Calculated properties

missing oxygen atom in the amorphous InGaZnO4 network
functional: DFT-r2SCAN
remark: a learned potential made the glass; not checked against measurements; the RPA puts such levels lower in energy; some of its traps are shallow in r2SCAN, and may ionise in a larger cell
σ of ε(+2/0) over sites: 0.31 eV
standard deviation of the (+2/0) charge transition level over sites, after any downhill hop in each charge state: 0.32 eV
site-to-site standard deviation of the ε(+2/0) charge-transition level, both charge states at the same site: 0.32 eV